Calculations on the band of the O-H stretch of OH bonded to Si and Zr (one mode per cell) at the reacting site after the step Zr-O-H* + Hf(NMe2)4 → Zr-O-Hf(NMe2)3* + HNMe2 (earlier: ZrCl4 binds at O-H and loses Cl as HCl, then H2O replaces the grafted group's Cl with OH, releasing HCl (three times)) on α-cristobalite SiO2(101) with 4.9 single silanols per nm² (1.6 nm² cell) with rev-vdW-DF2 (remark: such values missed their lab check in r2SCAN+rVV10; the product may have lower forms) yield a ν̃_harm of 3499 cm⁻¹.